Computed values

At the MS1 level, Ta3B2S in P63/mmc shows an E$_f$ of -0.66 eV atom⁻¹. According to HSE06, HfAgGa2 in P4/mmm has an E$_f$ of -0.32 eV atom⁻¹. According to GGA-PBEsol, ordered RbSbS$_{0.5}$Te$_{1.5}$ in P1 has an E$_f$ of -0.52 eV atom⁻¹. At the vdW-DF3-opt1 level, ZrSnTe4 in P3m1 shows an E$_f$ of -0.48 eV atom⁻¹. At the r2SCAN+D3(BJ)-ATM level, NaSbTi2O6 in C2/m shows an E$_f$ of -2.54 eV atom⁻¹. At the MACE-MPA-0 (machine-learned potential) level, ordered Sc$_{0.4}$In$_{0.4}$Al$_{0.2}$N in R3m shows an E$_f$ of -0.86 eV atom⁻¹. At the optB88-vdW level, AgGaTe2 in I-42d shows an E$_f$ of -0.24 eV atom⁻¹. In the lab, it shows a formation enthalpy of -140.2 kJ/mol, or -0.3633 eV/atom. At the r²SCAN level, Sb$_2$Ga$_2$Al$_3$As$_7$ in R3m shows an E$_f$ of -0.23 eV atom⁻¹. At the mBEEF level, Cs$_3$TaS$_2$Po$_2$ in Fmm2 shows an E$_f$ of -1.07 eV atom⁻¹. At the HSE06 level, Au$_4$CaSb$_2$ in R$\bar{3}$m (remark: doubtful: it includes the strain energy of another functional's geometry) shows an E$_f$ of -0.33 eV atom⁻¹. At the r²SCAN level, NbPtCuAl in F-43m shows an E$_f$ of -0.48 eV atom⁻¹. According to r2SCAN+rVV10, ordered In$_{1.5}$Ga$_{0.5}$NAs in Amm2 (remark: doubtful: it includes the strain energy of another functional's geometry) has an E$_f$ of -0.07 eV atom⁻¹. At the HSE06 level, W$_2$GaC in P6$_3$/mmc shows an E$_f$ of 0.09 eV atom⁻¹. According to HSE06, Lu3AsS2 in P-3m1 (remark: doubtful: it includes the strain energy of another functional's geometry) has an E$_f$ of -1.91 eV atom⁻¹. At the GGA-PBEsol level, AgInC$_4$N$_4$ in P$\bar{4}$3m shows an E$_f$ of 0.56 eV atom⁻¹. According to r²SCAN, LiGaTe$_2$ in P$\bar{4}$m2 has an E$_f$ of -0.73 eV atom⁻¹. At the GGA-PBEsol level, Rh$_5$Mg in Cmmm shows an E$_f$ of -0.09 eV atom⁻¹. According to HSE06, CaRhNiGe$_2$ in I$\bar{4}$m2 has an E$_f$ of -0.70 eV atom⁻¹. At the HSE06 level, Zn$_2$SnS$_4$ in I$\bar{4}$ shows an E$_f$ of -0.71 eV atom⁻¹. According to r2SCAN+SOC, MgZr$_3$C in Pm$\bar{3}$m (remark: doubtful: it includes the strain energy of another functional's geometry) has an E$_f$ of -0.44 eV atom⁻¹. At the AM05 level, LaAuCdSb$_2$ in P3m1 shows an E$_f$ of -0.51 eV atom⁻¹. At the GGA-PBEsol level, Mg2Zn5S7 in R3m shows an E$_f$ of -0.99 eV atom⁻¹. At the r²SCAN level, ordered Mg$_{0.5}$Zn$_{0.5}$Sr in Fm$\bar{3}$m shows an E$_f$ of -0.06 eV atom⁻¹. At the HSE06 level, Rb4HIBr2 in P2/m shows an E$_f$ of -1.40 eV atom⁻¹. At the GGA-PBEsol level, AgCr$_2$BiF$_8$ in I422 shows an E$_f$ of -2.02 eV atom⁻¹. At the GGA-PBEsol level, Be4Te3Se in Amm2 shows an E$_f$ of -0.37 eV atom⁻¹. According to r²SCAN, SrPtO$_3$ in P6$_3$mc has an E$_f$ of -1.66 eV atom⁻¹. At the PET-OMat-S (machine-learned potential) level, ordered FeSi$_{0.75}$Ge$_{0.25}$ in Im$\bar{3}$m shows an E$_f$ of -0.34 eV atom⁻¹. At the PET-MAD-S 1.6 (machine-learned potential) level, FrCsAgAlCl$_6$ in F$\bar{4}$3m shows an E$_f$ of -1.82 eV atom⁻¹. At the HSE06 level, ZrGe in Fm$\bar{3}$m (remark: doubtful: it includes the strain energy of another functional's geometry) shows an E$_f$ of -0.85 eV atom⁻¹. According to PET-MAD-S 1.6 (machine-learned potential), Ga4Al3NP6 in R3m has an E$_f$ of -0.55 eV atom⁻¹. At the r²SCAN level, LiLuC2O6 in R-3 shows an E$_f$ of -2.30 eV atom⁻¹.